First-principles data

Cs2 Te3 (Cmc2_1); PET-OMat-S (machine-learned potential); volume 48.3 Å³ per atom
LaGe2 (lanthanum digermanide) (P6/mmm); DFT-LDA; volume 22.7 Å³ per atom
TiPtSi4 (F222), at 20 GPa; GGA-PBE; volume 12.9 Å³ per atom
Au3 Cu3 Sn2 (Amm2), uniaxial strain ε = -1.5% along [010]; GGA-PBEsol; volume 16.5 Å³ per atom